Calculated properties

We ran RPBE on the (111) face of fcc Co (10.1 Å thick film) and found that its net spin moment is 1.7 μB per atom.
We ran PBE on SrBaIrO4 in I4mm (remark: doubtful) and found that its net spin moment is 0.1 μB per atom.
We ran PBEsol on the (0001) surface of CoTiO3 in R-3 (18.4 Å film) and found that its net spin moment is 0.6 μB per atom.
When a (010) thin film of FeSb2 (approx. thickness 13 Å, Sn instead of the outermost Sb) is calculated with PBEsol (remark: doubtful), the net spin moment is 0.2 μB per atom.
When the (110) surface of IrMn in P4/mmm (9.2 Å film) is calculated with PBEsol (remark: doubtful), the net spin moment is 1.1 μB per atom.
When the (100) face of Cu2Sb-type AlMnGe (5.8 Å thick film) is calculated with LDA, the net spin moment is 0.9 μB per atom.
When the (001) face of Ni in Fm-3m, #225 (8.7 Å thick film) is calculated with PBE, the net spin moment is 0.7 μB per atom.
We ran PBE on the (100) face of MnNaP in P4/nmm, #129 (9.3 Å thick film) and found that its net spin moment is 0.6 μB per atom.
We ran optB88-vdW on a 2D slab of FeOCl in Pmmn, #59 (1-layer) (remark: not the ground state) and found that its net spin moment is 1.4 μB per atom.
We ran PBE+D3(BJ) on a 2D slab of SnVS4 in P2/m, #10 (2 layers thick) and found that its net spin moment is 0.1 μB per atom.
We ran LDA on Ni2CdO4 in Fd-3m, #227 and found that its net spin moment is 0.2 μB per atom.
We ran r2SCAN on a (110) film of CuZnO2 (about 8 Å thick ({110} on the underlying tetragonal axes), with Ge for the outermost Cu) and found that its net spin moment is 0.1 μB per atom.